Experiment gives InPd (Pm-3m) a band gap of 0 eV (B2, a metal, no gap). DFT (LDA) predicts that the In-Pd compound InPd (space group #221) has a calculated VBM–CBM gap of 0.00 eV.
Experiment gives unstrained In0.5Ga0.5P (phase not stated) a band gap of 1.8 eV. DFT (r2SCAN) predicts that ordered In0.5Ga0.5P (space group #156) (uniaxially strained by -2.25% along [1-100]) has a calculated VBM–CBM gap of 0.99 eV.
optB88-vdW predicts that ordered LiCl0.5Br0.5 (space group #115) has a calculated VBM–CBM gap of 5.13 eV.
vdW-DF2 predicts that lanthanum gallium zinc germanide (La2GaZn2Ge) (space group #187) has a calculated VBM–CBM gap of 0.00 eV.